formula & system & functional & remark & initial-state ΔBE(Zn 1s) vs. the Zn mean in the defect-free film [eV] & Zn 1s BE shift (initial state only, same atom, defective minus pristine) [eV] \\
\hline
InGaZnO$_{4}$ (amorphous) & Zn atom (bonded to 4 O; 3.87 Å from the defect) at an O vacancy holding two H (charge 0; as two H on metals; the missing O was bonded to 3 In and 1 Zn; nearest metals In at 1.8 Å, Zn at 2.0 Å, In at 2.2 Å, In at 2.6 Å and Ga at 3.5 Å) & r2SCAN meta-GGA & not checked against measurements; a learned potential made the glass; includes a lasting rearrangement of the glass; with the core hole its sign may differ & 0.12 & -0.09 \\